Within OFR2, Mg2Y2LuIn (space group P-3m1, No. 164) is found to have a density of states within about 0.2 eV of the Fermi level of 0.778 states/eV per atom.
Within r²SCAN+SOC, Nb2AuB2 (space group Cmmm) is found to have a volume of 12.7 Å³ per atom.
YAlSi (space group P4/nmm) was studied in r2SCAN, where its formation energy equals -0.55 eV per atom.
Within PBEsol, PdCu4Bi (space group F-43m) is found to have a lowest optical phonon at the zone centre (negative if imaginary) of 67.56 cm⁻¹.
zinc(II) sulfide (space group P3m1, No. 156) (-1% biaxial strain in the (10-10) plane) was studied in PET-OMAD-S+D3(BJ) (machine-learned potential), where its lowest optical phonon at the zone centre (negative if imaginary) equals 32.03 cm⁻¹.
Within HSE06, YAgSe2 (space group C2/m, No. 12) (+0.5% biaxial strain in the (010) plane) is found to have a computed band gap of 2.64 eV.
Within r2SCAN, In4GaP4As (space group Imm2) is found to have an electron effective mass of 0.07 electron masses.
In4AlAs2Sb3 (space group Imm2) was studied in PET-OMAD-S (machine-learned potential), where its bulk modulus equals 47 GPa.
Within PBEsol, Sc4As3Te (space group Cmmm) is found to have a bulk modulus of 87 GPa.
YNi4Ga (space group Cmmm, No. 65) was studied in LDA, where its volume equals 13.1 Å³ per atom.
YPdLi4 (space group F-43m) was studied in PET-MAD-S 1.6 (machine-learned potential), where its volume equals 17.0 Å³ per atom.
Within PBEsol, Ga4N3As (space group P3m1, No. 156) (+3% uniaxial strain along [1-100]) is found to have a density of states within about 0.2 eV of the Fermi level of 0.107 states/eV per atom, an energy relative to the unstrained cell of 5.523 meV/atom and a uniaxial stress, positive in tension of 4.672 GPa.
AcRhH6 (space group R-3m, No. 166) (-2% biaxial strain in the (0001) plane) was studied in HSE06 (remark: without LO-TO splitting), where its highest zone-center phonon equals 2024 cm⁻¹.
TaW5 (space group Cmmm, No. 65) (at 6 GPa) was studied in r²SCAN+D3(BJ), where its density of states within about 0.2 eV of the Fermi level equals 0.342 states/eV per atom.
Within PET-OMat-S (machine-learned potential), AgIrS2 (space group R-3m, No. 166) (remark: without LO-TO splitting) is found to have a highest zone-center phonon of 398 cm⁻¹.
In3GaN2SbP (space group Cm) was studied in optB88-vdW (remark: doubtful: it includes the strain energy of another functional's geometry), where its formation energy equals 0.07 eV per atom.
In4P3As (space group P3m1, No. 156) (+2.4% uniaxial strain along [0001]) was studied in HSE06, where its lowest optical phonon at the zone centre (negative if imaginary) equals 42.79 cm⁻¹.
Within r2SCAN, Rb2TlCO3F (space group P2_1/m, No. 11) (remark: doubtful: the cell and its end members may not have kept one structure) is found to have an energy of mixing from Tl3CO3F and Rb3CO3F in the P63/m structure of -16.58 meV/atom.
Within HSE06+D3(BJ), ZrSnSe4 (space group P2/m) (remark: without LO-TO splitting) is found to have a highest zone-center phonon of 268 cm⁻¹.
Within HSE06+D3(BJ), LiH4WNS4 (space group I-4, No. 82) is found to have a formation energy of -0.63 eV per atom.
C3S2 (space group Cmce) (at 1 GPa) was studied in r²SCANh, where its computed smallest direct gap equals 2.531 eV.
Within vdW-DF-cx, Zr2VSi2 (space group P4/mbm, No. 127) is found to have a density of states within about 0.2 eV of the Fermi level of 0.581 states/eV per atom.
Within HSE06, ZrIrCoAl (space group F-43m, No. 216) is found to have a computed band gap of 0.00 eV.
CuAgZnSiS4 (space group I-4, No. 82) was studied in r²SCAN0, where its computed smallest direct gap equals 3.416 eV.
Mg4PtCu (space group I422, No. 97) was studied in BEEF-vdW, where its computed band gap equals 0.00 eV.
Hf2N2Se (space group Immm, No. 71) was studied in PBEsol, where its bulk modulus equals 134 GPa.
MgPt (space group P4/mmm, No. 123) was studied in r²SCAN-L, where its computed band gap equals 0.00 eV.
Within r2SCAN, K2YBiS4 (space group P2/m, No. 10) (+2.25% uniaxial strain along [100]) is found to have an energy relative to the unstrained cell of 3.150 meV/atom and a uniaxial stress, positive in tension of 1.701 GPa.
Within HSE06, SrMg2Bi2 (space group I4/mmm, No. 139) (+2% biaxial strain in the (001) plane, other dimensions held) (remark: without LO-TO splitting) is found to have a highest zone-center phonon of 241 cm⁻¹.
Within PBEsol, HgGaAlTe2SSe (space group P1, No. 1) (remark: doubtful) is found to have a static dielectric constant of 13.8.
TaMnRu2 (space group P4/mmm, No. 123) was studied in optB86b-vdW, where its magnetic moment equals 0.97 μB per atom.
Li5NCl2 (space group Immm, No. 71) was studied in r2SCAN, where its formation energy equals -1.29 eV per atom.